Computed values

| Formula | System | Functional | Remark | Fermi level position above the GaN VBM where the stable charge state changes between +1 and 0 [eV] |
|---|---|---|---|---|
| Ga dangling bond with three N back-bonds plus an added F atom near the interface between Si₃N₄ and the polar faces of GaN | distance from interface 1 0.6 Å, within GaN, (0001) Ga-face in contact with Si₃N₄ | DFT (r2SCAN) | one site in one model; a metastable level in HSE06; the glass itself may hold the carrier; a lower structure may be missing; the passivant also bonds to other atoms; the carrier is trapped on other atoms nearby; the same calculation in HSE06 missed its lab check | 0.33 |